First-principles data

We ran r²SCAN+SOC on LaCoPdGe<sub>2</sub> (I-4m2) and found that its magnetocrystalline anisotropy constant is 0.12 MJ/m³ and its magnetocrystalline energy is 0.067 meV per magnetic atom. When Nb4Cr3Ru (Pmmm) is calculated with r2SCAN meta-GGA, the d ln μ/d ln V of the magnetic moment μ is 4.99 and the bulk modulus (K) is 204 GPa. We ran r2SCAN meta-GGA on LaPtZn<sub>4</sub> (Pmma) and found that its lightness (L*) is 79, its CIELAB a* is -4, its CIELAB b* is 2 and its CIELAB chroma is 5. We ran r2SCAN meta-GGA on Sc<sub>2</sub>Mg<sub>3</sub>Al<sub>3</sub> (P-6m2) and found that its number of electrons outside the atoms per formula unit is 0.91. When Ni3VTe2S2 (Cmm2) is calculated with r2SCAN meta-GGA, the V/N is 20.3 Å³/atom. When La<sub>2</sub>OS<sub>2</sub> (P2<sub>1</sub>/c) is calculated with r2SCAN meta-GGA, the electron effective mass m<sub>n</sub>* (density of states) is 3.7 m_0, the effective density of states for electrons at T = 300 K is 1.8e+20 cm^-3, the energy separation to the next conduction band is 0.00 eV, the m<sub>h</sub> is 1.5 m_0, the hole density-of-states effective mass is 2.6 m_0 and the N<sub>v</sub> at 300 K is 1e+20 cm^-3. When Tl<sub>3</sub>TmBi<sub>2</sub>Se<sub>6</sub> (C2/m) is calculated with r²SCAN+rVV10, the V/N is 28.9 Å³/atom. We ran r2SCAN meta-GGA on Pr3Sn (Pm-3m) and found that its minimum Pr–Pr interatomic distance is 3.53 Å and its d<sub>NN</sub>(Pr–Sn) is 3.53 Å. We ran r²SCAN+U on Ba<sub>2</sub>CuMn<sub>2</sub>F<sub>14</sub> (C2/c) and found that its calculated E<sub>g</sub>^dir is 2.66 eV. When La<sub>2</sub>Pd<sub>6</sub>SnB (R-3m) is calculated with r2SCAN meta-GGA, the ħω_p (intraband, unscreened) is 2.87 eV, the lowest principal unscreened plasma frequency is 2.31 eV, the energy of the lowest plasmon mode is 10.54 eV, the solar absorptance at zero transmittance is 47 %, the T<sub>vis</sub> of a 10 nm film is 31 % and the energy width ΔE of the hyperbolic window is 0.00 eV. When Ba<sub>2</sub>AmTaO<sub>6</sub> (C2/m) is calculated with r2SCAN meta-GGA, the effective mass of holes at 4° to the c-axis is 2.7 m_0, the hole effective mass along b is 3.0 m_0 and the effective mass of holes at 4° to the bc-plane normal is 10 m_0. When CsCmTe<sub>2</sub> (R-3m) is calculated with r²SCAN+rVV10 shifted to the HSE06 gap, the calculated absorption onset energy minus bandgap is 0.18 eV, the energy at which direct absorption first reaches 10 per micrometre is 2.75 eV, the absorption coefficient at 589 nm from direct transitions is 0.52 per μm and the photovoltaic efficiency limit of a 0.5 μm film from direct optical transitions is 17.5 %. We ran r²SCAN+rVV10 on LiEuSb (Pnma) and found that its ρλ along the worst axis is 186 ×10⁻¹⁶ Ω m² and its charge-current spin polarization P<sub>j</sub> is 100 %. We ran r2SCAN meta-GGA on TiW<sub>4</sub>Cr (C2/m) and found that its Re(ε) at 633 nm is 1.1 and its optical dielectric constant (imaginary part, 633 nm) is 26. We ran r2SCAN meta-GGA on La<sub>3</sub>RhIrPtSn<sub>3</sub> (P-6) and found that its absorptive part of the interband relative permittivity at 0.5 eV is 31, its absorptive part of the interband relative permittivity at 0.75 eV is 15, its absorptive part of the interband relative permittivity at 1 eV is 13, its absorptive part of the interband relative permittivity at 1.25 eV is 21, its absorptive part of the interband relative permittivity at 1.5 eV is 26 and its absorptive part of the interband relative permittivity at 2 eV is 20. We ran r²SCAN+rVV10 on Y<sub>2</sub>SiBr<sub>2</sub> (R-3m) and found that its mean Y Bader volume is 16.0 Å3, its mean Si Bader volume is 34.2 Å3 and its mean Br Bader volume is 38.0 Å3. When ZnCoSi<sub>2</sub>O<sub>6</sub> (C2/c) is calculated with r²SCAN+U, the c-axis hole effective mass is 5.9 m_0. We ran r²SCAN+rVV10 on C<sub>24</sub>H<sub>34</sub>O<sub>14</sub> (P-1) and found that its average partial charge on carbon by Bader partitioning is 0.42 e, its average partial charge on hydrogen by Bader partitioning is 0.22 e and its average partial charge on oxygen by Bader partitioning is -1.25 e. When LiTl<sub>4</sub>Pa<sub>3</sub>Se<sub>8</sub> (R-3m) is calculated with r²SCAN+rVV10, the magnetic moment per atom is 0.00 μB/atom. We ran r²SCAN+U on PrNiO<sub>3</sub> perovskite (Pnma) and found that its absorptive part of the interband relative permittivity at 3 eV is 2.9 and its absorptive part of the interband relative permittivity at 5 eV is 1.2. We ran r²SCAN+rVV10 shifted to the HSE06 gap on InPSe2S2 (C2) and found that its n(0) is 2.48, its high-frequency relative permittivity is 6.15, its real refractive index (589 nm) is 2.65, its long-wavelength Δn is 0.099, its birefringence value (Δn) at λ = 589 nm is 0.092 and its V-number is 11. When Sc4PTeSe2 (P2/m) is calculated with r2SCAN meta-GGA, the calculated band gap with SOC is 0.00 eV. When CuTi<sub>8</sub>N<sub>4</sub> (C2/m) is calculated with r2SCAN meta-GGA, the reflectivity at 450 nm is 46 %, the reflectivity at 550 nm is 50 %, the reflectivity at 633 nm is 50 % and the reflectivity at 650 nm is 51 %. We ran r2SCAN meta-GGA on Ca2Rh5Ga4 (Fmmm) and found that its lightness (L*) is 78, its CIELAB a* is 0.00, its CIELAB b* is 5 and its CIELAB chroma is 5.